DFT results

- diamond cubic silicon (space group Fd-3m, No. 227), Ca interstitial, charge +1, spin 1/2, about C3v symmetry, nucleus: Si with 4 Si at 2.35 to 2.36 Å, 4.56 Å from the atom with the most spin, mean of 3 alike: PBEsol on HSE06 geometries (remark: probably depends on the cell's size) Voronoi atomic spin population ρ 0.006 electrons
- β-silicon nitride (space group P63/m, No. 176), Sn at the Si position, charge -1, spin 1/2, about Cs symmetry, nucleus: Si with 4 N at 1.69 to 1.77 Å, 3.0 Å from the atom with the most spin, mean of 2 alike: hybrid DFT (HSE06) (remark: this charge is never the stable one) Voronoi atomic spin population ρ 0.005 electrons, local p-channel spin population (PAW-sphere projection) 0.001 electrons, d contribution to the site's PAW-sphere spin magnetisation 0.001 electrons
- 4H-silicon carbide, Cu at the Si position, 4H polytype, charge +1, spin 1, on the hexagonal site of Si, about C1 symmetry, nucleus: Si with 4 C at 1.86 to 1.89 Å, 1.86 Å from the atom with the most spin: hybrid DFT (HSE06) Voronoi atomic spin population ρ 0.010 electrons, PAW-sphere s spin population of the atom -0.002 electrons, local p-channel spin population (PAW-sphere projection) -0.003 electrons, d contribution to the site's PAW-sphere spin magnetisation 0.009 electrons
- monoclinic HfO2 (space group P21/c), Mn on Hf's site, charge -1, spin 2, about C1 symmetry, nucleus: Hf with 7 O at 2.04 to 2.27 Å, 3.3 Å from the atom with the most spin: r2SCAN on HSE06 geometries Voronoi atomic spin population ρ 0.006 electrons
- sinoite (disilicon dinitride oxide), Al at the Si position, charge +1, spin 1, about C1 symmetry, nucleus: Si with 1 O at 1.61 Å and 3 N at 1.70 to 1.76 Å, 1.76 Å from the atom with the most spin: r2SCAN on HSE06 geometries Voronoi atomic spin population ρ -0.009 electrons
- alpha-quartz silica (space group P3221, No. 154), F interstitial neighboring the F interstitial, charge -1, spin 1/2, about C1 symmetry, nucleus: F with 1 Si at 1.66 Å, part of the defect, 3.49 Å from the atom with the most spin: r2SCAN on HSE06 geometries (remark: this charge is never the stable one; HSE06, which gave the structure, may spread the hole too far) Voronoi atomic spin population ρ 0.017 electrons